Calculations on an O atom (neighbours Ga at 1.85 Å (which has 4 O), Ga at 1.91 Å (5 O), Ga at 1.92 Å (4 O)) in low-density a-InGaZnO4 model with ρ = 5.24 g·cm⁻³ (quenched, defect-free, sample ID 2) with LAK ΔSCF on r²SCAN geometries (remark: not checked against measurements; a learned potential made the glass) yield a core-level O 1s binding-energy shift (relative to its element's mean in the defect-free film) of 0.72 eV.